We ran r2SCAN+rVV10 on the MgCl2 homobilayer (remark: this method failed a lab check: normal stiffness) and found that its normal stiffness Kn is 41.9 GPa/nm.
When the ThSe3 homobilayer is calculated with r2SCAN+rVV10, the normal stiffness Kn is 41.9 GPa/nm, the interlayer shear force constant per unit area is 15.2 GPa/nm and the spacing between the closest atomic planes of the two layers is 3.000 angstrom.